We ran transition-state theory on rev-vdW-DF2//r2SCAN+rVV10 on the reaction Hf(NMe2)4 → Hf(NMe2)3* + NMe2* (Hf(NMe2)4 = tetrakis(dimethylamido)hafnium) at a full inhibitor layer of acetic acid (bound by AcOH → C2H3O2* + ½ H2; 7.2 per nm²) on bare Pt(111) (1.67 nm² cell, gas at 10 Pa) (remark: not checked against measurements; a surface atom is drawn up, over an unknown barrier; from a constrained structure, not a true saddle; the final products' energy is unknown; the inhibitors move aside, over an unknown barrier; with estimated vibrations) and found that its log10 of the net turnover frequency in s⁻¹ at 150 °C, neglecting competing reactions is -32.2, its log10 of the net turnover frequency in s⁻¹ at 250 °C, neglecting competing reactions is -27.5 and its log10 of the net turnover frequency in s⁻¹ at 350 °C, neglecting competing reactions is -24.3.

When the reaction CoCp(CO)2 → Co(C5H5)(CO)* + CO* (CoCp(CO)2 = dicarbonyl(cyclopentadienyl)cobalt) at a full inhibitor layer of acetic acid (bound by AcOH → C2H3O2* + ½ H2; 6.7 per nm²), less one molecule per cell, on bare Cu(111) (1.48 nm² cell, gas at 10 Pa) is calculated with transition-state theory on r2SCAN+rVV10 (remark: not checked against measurements; the inhibitors move aside, over an unknown barrier; the product can fall back, so it assumes a further step that takes 1 s; with estimated vibrations), the log10 of the net turnover frequency in s⁻¹ at 150 °C, neglecting competing reactions is -22.5, the log10 of the net turnover frequency in s⁻¹ at 250 °C, neglecting competing reactions is -20.8 and the log10 of the net turnover frequency in s⁻¹ at 350 °C, neglecting competing reactions is -19.5.

We ran transition-state theory on HSE06-D3(BJ)//r2SCAN+rVV10 on the reaction [C6H6N]* + Ru(EtCp)2 → EtCp* + [C6H6N]Ru(EtCp) (Ru(EtCp)2 = bis(ethylcyclopentadienyl)ruthenium) at a full inhibitor layer of aniline (bound by aniline + OH* → C6H6N* + H2O; 4.6 per nm²), less one molecule per cell, on OH-terminated monoclinic HfO2(-111) (2.3 terminal and 2.3 bridging OH nm⁻²) (1.31 nm² periodic slab, gas held at 10 Pa) (remark: not checked against measurements; from a constrained structure, not a true saddle; the final products' energy is unknown; with estimated vibrations) and found that its log10 of the net turnover frequency in s⁻¹ at 150 °C, neglecting competing reactions is -68.9, its log10 of the net turnover frequency in s⁻¹ at 250 °C, neglecting competing reactions is -56.0 and its log10 of the net turnover frequency in s⁻¹ at 350 °C, neglecting competing reactions is -47.2.

We ran transition-state theory on optB88-vdW//r2SCAN+rVV10 on the reaction MoCl5 → MoCl4* + Cl* at a full inhibitor layer of bis(dimethylamino)dimethylsilane (bound by SiMe2(NMe2)2 + H* → SiC4H12N* + C2H7N; 2.0 per nm²) on amorphous MoO3 with 4.1 OH per nm² (a model of molybdenum's native oxide) (1.46 nm² cell, gas at 10 Pa) (remark: not checked against measurements; a product has no bond to the surface, and might desorb; a structure isn't fully relaxed; a surface atom is drawn up, over an unknown barrier; an unconfirmed saddle; one patch of a glass that a learned potential made; the product can fall back, so it assumes a further step that takes 1 s; with estimated vibrations) and found that its log10 of the net turnover frequency in s⁻¹ at 250 °C, neglecting competing reactions is 0.3, its log10 of the net turnover frequency in s⁻¹ at 400 °C, neglecting competing reactions is -3.0 and its log10 of the net turnover frequency in s⁻¹ at 550 °C, neglecting competing reactions is -5.1.

We ran transition-state theory on rev-vdW-DF2//r2SCAN+rVV10 on the reaction Mo(PhEt)2 → Mo(PhEt)* + PhEt (Mo(PhEt)2 = bis(ethylbenzene)molybdenum) on a-InGaZnO4 with a surface OH coverage of 6.9 per nm² (1.16 nm² periodic slab, gas held at 10 Pa) (remark: this method missed its lab check on sticking probabilities; a lower path may exist; an electron probably moves on adsorption; crowded by its periodic images; one patch of a glass that a learned potential made; the slab has a lower form) and found that its log10 of the net turnover frequency in s⁻¹ at 150 °C, neglecting competing reactions is -5.8, its log10 of the net turnover frequency in s⁻¹ at 250 °C, neglecting competing reactions is -4.9, its log10 of the net turnover frequency in s⁻¹ at 350 °C, neglecting competing reactions is -4.2 and its log10 of the net turnover frequency in s⁻¹ at 450 °C, neglecting competing reactions is -3.8.

When the reaction [C6H5O]* + HfCl4 → Cl* + [C6H5O]HfCl3* at a full inhibitor layer of phenol (bound by phenol → C6H5O* + ½ H2; 2.7 per nm²) on clean (110) facet of W (1.48 nm² periodic slab, gas held at 10 Pa) is calculated with transition-state theory on rev-vdW-DF2//r2SCAN+rVV10 (remark: not checked against measurements; from a constrained structure, not a true saddle; the product can fall back, so it assumes a further step that takes 1 s; the top may be a constrained point on the way into the layer; with estimated vibrations), the log10 of the net turnover frequency in s⁻¹ at 150 °C, neglecting competing reactions is 0.2, the log10 of the net turnover frequency in s⁻¹ at 250 °C, neglecting competing reactions is -2.5 and the log10 of the net turnover frequency in s⁻¹ at 350 °C, neglecting competing reactions is -4.3.

When the reaction Hacac → C5H8O2* (in which its C bonds to the surface's N; Hacac = acetylacetone (enol)) on pristine cubic TaN(100), distorted (1.54 nm² periodic slab, gas held at 10 Pa) is calculated with transition-state theory on optB88-vdW//r2SCAN+rVV10 (remark: r2SCAN+rVV10 missed its lab check on sticking probabilities; a structure isn't fully relaxed; its electronic state is in doubt; the ideal slab's distortion is peculiar to this cell; the product can fall back, so it assumes a further step that takes 1 s; with estimated vibrations), the log10 of the net turnover frequency in s⁻¹ at 150 °C, neglecting competing reactions is -13.2, the log10 of the net turnover frequency in s⁻¹ at 250 °C, neglecting competing reactions is -10.7, the log10 of the net turnover frequency in s⁻¹ at 350 °C, neglecting competing reactions is -9.0 and the log10 of the net turnover frequency in s⁻¹ at 450 °C, neglecting competing reactions is -7.8.

We ran transition-state theory on optB88-vdW//r2SCAN+rVV10 on the reaction O-H* + Zr(NMe2)4 → O-Zr(NMe2)3* + HNMe2 (Zr(NMe2)4 = tetrakis(dimethylamido)zirconium) at a full inhibitor layer of butanethiol (bound by BuSH + OH* → C4H9S* + H2O; 3.0 per nm²) on hydroxylated ZrO2(-111) in the monoclinic phase, with 4.5 bridging OH/nm² (1.33 nm² periodic slab, gas held at 10 Pa) (remark: not checked against measurements; an unconfirmed saddle; other bonds change too; the true top may be higher; with estimated vibrations) and found that its log10 of the net turnover frequency in s⁻¹ at 150 °C, neglecting competing reactions is 3.1, its log10 of the net turnover frequency in s⁻¹ at 250 °C, neglecting competing reactions is 1.2 and its log10 of the net turnover frequency in s⁻¹ at 350 °C, neglecting competing reactions is -0.2.

We ran transition-state theory on r2SCAN+rVV10 on the reaction [C8H18O3P]* + MoO2Cl2 → Cl* + [C8H18O3P]MoO2Cl* at a full inhibitor layer of octylphosphonic acid (bound by OctPO3H2 → PC8H18O3* + ½ H2; 5.9 per nm²) on clean (110) facet of Mo (1.54 nm² periodic slab, gas held at 10 Pa) (remark: not checked against measurements; a structure isn't fully relaxed; from a constrained structure, not a true saddle; its electronic state is in doubt; the final products' energy is unknown; with estimated vibrations) and found that its log10 of the net turnover frequency in s⁻¹ at 250 °C, neglecting competing reactions is -40.3, its log10 of the net turnover frequency in s⁻¹ at 400 °C, neglecting competing reactions is -31.6 and its log10 of the net turnover frequency in s⁻¹ at 550 °C, neglecting competing reactions is -26.0.

We ran transition-state theory on rev-vdW-DF2//r2SCAN+rVV10 on the reaction Ru(acac)2(CO)2 → C12H13O6Ru* + H* (by C-H scission; Ru(acac)2(CO)2 = bis(acetylacetonato)dicarbonylruthenium) on clean (0001) facet of Co (1.47 nm² periodic slab, gas held at 10 Pa) (remark: this method missed its lab check on sticking probabilities; a higher saddle may lie on the way; an unconfirmed saddle; crowded by its periodic images; from a constrained structure, not a true saddle; the adsorbed molecule has a nearly broken bond) and found that its log10 of the net turnover frequency in s⁻¹ at 150 °C, neglecting competing reactions is 4.1, its log10 of the net turnover frequency in s⁻¹ at 250 °C, neglecting competing reactions is 4.1, its log10 of the net turnover frequency in s⁻¹ at 350 °C, neglecting competing reactions is 4.0 and its log10 of the net turnover frequency in s⁻¹ at 450 °C, neglecting competing reactions is 4.0.

We ran transition-state theory on ωB97M-V//r2SCAN+rVV10 on the reaction Co(C5H5)* + H2 → CoH* + CpH on amorphous Si3N4 with 4.3 NH2 and 4.3 NH per nm², carrying the product of N-H* + CoCp2 → N-Co(C5H5)* + CpH (1.16 nm² periodic slab, gas held at 10 Pa) (remark: not checked against measurements; a bond of the adsorbed molecule is much longer than in the gas; includes a rearrangement of the surface; its edge-sharing tetrahedra may be unusually reactive; one patch of a glass that a learned potential made; the precursor's own reaction is doubtful; the reference surface relaxed to a lower form; the slab has a lower form) and found that its log10 of the net turnover frequency in s⁻¹ at 150 °C, neglecting competing reactions is -10.0, its log10 of the net turnover frequency in s⁻¹ at 250 °C, neglecting competing reactions is -6.7, its log10 of the net turnover frequency in s⁻¹ at 350 °C, neglecting competing reactions is -4.5 and its log10 of the net turnover frequency in s⁻¹ at 450 °C, neglecting competing reactions is -3.1.

When the reaction [C8H18O3P]H* + HfCp(NMe2)3 → [C8H18O3P]Hf(C5H5)(NMe2)2* + HNMe2 (HfCp(NMe2)3 = (cyclopentadienyl)tris(dimethylamido)hafnium) at a full inhibitor layer of octylphosphonic acid (bound by OctPO3H2 → PC8H18O3* + ½ H2; 5.7 per nm²) on clean (0001) facet of Ru (1.57 nm² periodic slab, gas held at 10 Pa) is calculated with transition-state theory on optB88-vdW//r2SCAN+rVV10 (remark: not checked against measurements; a lower path may exist; a structure isn't fully relaxed; an inhibitor lifts off the surface, over an unknown barrier; from a constrained structure, not a true saddle; the final products' energy is unknown; with estimated vibrations), the log10 of the net turnover frequency in s⁻¹ at 150 °C, neglecting competing reactions is -136.8, the log10 of the net turnover frequency in s⁻¹ at 250 °C, neglecting competing reactions is -112.0 and the log10 of the net turnover frequency in s⁻¹ at 350 °C, neglecting competing reactions is -95.1.

We ran transition-state theory on r2SCAN+rVV10 on the reaction [C4H9O3P]H* + Hf(NMe2)4 → [C4H9O3P]Hf(NMe2)3* + HNMe2 (Hf(NMe2)4 = tetrakis(dimethylamido)hafnium) at a full inhibitor layer of butylphosphonic acid (bound by BuPO3H2 → PC4H10O3* + H*; 2.8 per nm²) on wurtzite CoO(0001) with 5.7 bridging OH per nm² (a model of cobalt's native oxide) (1.40 nm² cell, gas at 10 Pa) (remark: not checked against measurements; a chelated product may be lower; a surface atom is drawn up, over an unknown barrier; an upper limit; with estimated vibrations) and found that its log10 of the net turnover frequency in s⁻¹ at 150 °C, neglecting competing reactions is 4.1, its log10 of the net turnover frequency in s⁻¹ at 250 °C, neglecting competing reactions is 4.1 and its log10 of the net turnover frequency in s⁻¹ at 350 °C, neglecting competing reactions is 4.0.

When the reaction SiCl4 → SiCl3* + Cl* (opening one of the surface's Si-Ge bonds) on Si0.5Ge0.5(100)-(2×1), with one Cl on each dimer atom (1.22 nm² cell, gas at 10 Pa) is calculated with transition-state theory on r2SCAN+rVV10 (remark: this method missed its lab check on sticking probabilities; one random arrangement of the alloy; the product can fall back, so it assumes a further step that takes 1 s), the log10 of the net turnover frequency in s⁻¹ at 150 °C, neglecting competing reactions is -34.3, the log10 of the net turnover frequency in s⁻¹ at 250 °C, neglecting competing reactions is -27.7, the log10 of the net turnover frequency in s⁻¹ at 350 °C, neglecting competing reactions is -24.5 and the log10 of the net turnover frequency in s⁻¹ at 450 °C, neglecting competing reactions is -22.9.

We ran transition-state theory on rev-vdW-DF2//r2SCAN+rVV10 on the reaction Mo(CO)6 → Mo(CO)5* + CO* at a full inhibitor layer of hexafluoroacetylacetone (enol) (bound by Hhfac → C5HO2F6* + ½ H2; 2.8 per nm²) on clean (100) surface of TiN (1.78 nm² periodic slab, gas held at 10 Pa) (remark: not checked against measurements; from a constrained structure, not a true saddle; its electronic state is in doubt; the final products' energy is unknown; with estimated vibrations) and found that its log10 of the net turnover frequency in s⁻¹ at 150 °C, neglecting competing reactions is -61.0, its log10 of the net turnover frequency in s⁻¹ at 250 °C, neglecting competing reactions is -49.7 and its log10 of the net turnover frequency in s⁻¹ at 350 °C, neglecting competing reactions is -42.0.

We ran transition-state theory on r2SCAN+rVV10 on the reaction Ru(C6H6)(chd·H)* + H2 → Ru(chd·H)(H2)* + C6H6 (with the co-reactant's H-H bond parted) on Si(100)-(2×1), with one H on each dimer atom, carrying the product of Si-H* + Ru(C6H6)(chd) → Si-Ru(C6H6)(chd·H)* (1.18 nm² periodic slab, gas held at 10 Pa) (remark: not checked against measurements; a higher saddle may lie on the way; a lower path may exist; with estimated vibrations) and found that its log10 of the net turnover frequency in s⁻¹ at 150 °C, neglecting competing reactions is -6.8, its log10 of the net turnover frequency in s⁻¹ at 250 °C, neglecting competing reactions is -4.7, its log10 of the net turnover frequency in s⁻¹ at 350 °C, neglecting competing reactions is -3.3 and its log10 of the net turnover frequency in s⁻¹ at 450 °C, neglecting competing reactions is -2.2.

When the reaction Ru(tmm)(CO)3 → C7H5O3Ru* + H* (by C-H scission; Ru(tmm)(CO)3 = tricarbonyl(trimethylenemethane)ruthenium) on bare NiAl(110) (0.92 nm² cell, gas at 10 Pa) is calculated with transition-state theory on r2SCAN+rVV10 (remark: this method missed its lab check on sticking probabilities; a higher saddle may lie on the way; assumes that the H is carried off; the adsorbed molecule has a nearly broken bond; with estimated vibrations), the log10 of the net turnover frequency in s⁻¹ at 150 °C, neglecting competing reactions is 4.1, the log10 of the net turnover frequency in s⁻¹ at 250 °C, neglecting competing reactions is 4.2, the log10 of the net turnover frequency in s⁻¹ at 350 °C, neglecting competing reactions is 4.1 and the log10 of the net turnover frequency in s⁻¹ at 450 °C, neglecting competing reactions is 4.1.

We ran transition-state theory on HSE06-D3(BJ)//r2SCAN+rVV10 on the reaction O-[C3H9Si]* + Ru(acac)3 → O-Ru(acac)2* + [C3H9Si]acac (Ru(acac)3 = tris(acetylacetonato)ruthenium) at a full inhibitor layer of (dimethylamino)trimethylsilane (bound by SiMe3(NMe2) + H* → SiC3H9* + C2H7N; 2.8 per nm²), less one molecule per cell, on a-SiO2 with a surface OH coverage of 4.1 per nm² (1.45 nm² periodic slab, gas held at 10 Pa) (remark: not checked against measurements; a higher saddle may lie on the way; crowded by its periodic images; one patch of a glass that a learned potential made; the slab has a lower form; with estimated vibrations) and found that its log10 of the net turnover frequency in s⁻¹ at 150 °C, neglecting competing reactions is -37.6, its log10 of the net turnover frequency in s⁻¹ at 250 °C, neglecting competing reactions is -31.3 and its log10 of the net turnover frequency in s⁻¹ at 350 °C, neglecting competing reactions is -27.0.

We ran transition-state theory on HSE06-D3(BJ)//r2SCAN+rVV10 on the reaction Ru(acac)2* + H2 → RuH(acac)* + Hacac on amorphous Ta2O5 with 4.7 OH per nm², carrying the product of O-H* + Ru(acac)3 → O-Ru(acac)2* + Hacac (1.27 nm² cell, gas at 10 Pa) (remark: not checked against measurements; a higher saddle may lie on the way; a structure isn't fully relaxed; an unconfirmed saddle; from a constrained structure, not a true saddle; one patch of a glass that a learned potential made; the slab has a lower form) and found that its log10 of the net turnover frequency in s⁻¹ at 150 °C, neglecting competing reactions is -6.1, its log10 of the net turnover frequency in s⁻¹ at 250 °C, neglecting competing reactions is -4.4, its log10 of the net turnover frequency in s⁻¹ at 350 °C, neglecting competing reactions is -3.3 and its log10 of the net turnover frequency in s⁻¹ at 450 °C, neglecting competing reactions is -2.5.

When the reaction [C4H9S]* + HfCl4 → Cl* + [C4H9S]HfCl3 at a full inhibitor layer of butanethiol (bound by BuSH → C4H9S* + ½ H2; 5.7 per nm²), less one molecule per cell, on bare Ir(111) (1.59 nm² cell, gas at 10 Pa) is calculated with transition-state theory on rev-vdW-DF2//r2SCAN+rVV10 (remark: not checked against measurements; from a constrained structure, not a true saddle; the separated products may be too high; the top may be a constrained point on the way into the layer; with estimated vibrations), the log10 of the net turnover frequency in s⁻¹ at 150 °C, neglecting competing reactions is -12.2, the log10 of the net turnover frequency in s⁻¹ at 250 °C, neglecting competing reactions is -9.9 and the log10 of the net turnover frequency in s⁻¹ at 350 °C, neglecting competing reactions is -8.3.

When the reaction MoO2Br* + H2 → MoHO2* + HBr on amorphous Al2O3 (7.2 OH per nm²) that has undergone O-H* + MoO2Br2 → O-MoO2Br* + HBr (1.11 nm² periodic slab, gas held at 10 Pa) is calculated with transition-state theory on ωB97M-V//r2SCAN+rVV10 (remark: not checked against measurements; one patch of a glass that a learned potential made; the slab has a lower form), the log10 of the net turnover frequency in s⁻¹ at 150 °C, neglecting competing reactions is -18.0, the log10 of the net turnover frequency in s⁻¹ at 250 °C, neglecting competing reactions is -14.1, the log10 of the net turnover frequency in s⁻¹ at 350 °C, neglecting competing reactions is -11.4 and the log10 of the net turnover frequency in s⁻¹ at 450 °C, neglecting competing reactions is -9.5.

When the reaction Mo(CO)6 → Mo(CO)5* + CO* on bare TiC(100) (1.21 nm² cell, gas at 10 Pa) is calculated with transition-state theory on r2SCAN+rVV10 (remark: this method missed its lab check on sticking probabilities; the product can fall back, so it assumes a further step that takes 1 s; the saddle may be that of another motion), the log10 of the net turnover frequency in s⁻¹ at 150 °C, neglecting competing reactions is 2.0, the log10 of the net turnover frequency in s⁻¹ at 250 °C, neglecting competing reactions is -0.5, the log10 of the net turnover frequency in s⁻¹ at 350 °C, neglecting competing reactions is -3.2 and the log10 of the net turnover frequency in s⁻¹ at 450 °C, neglecting competing reactions is -5.0.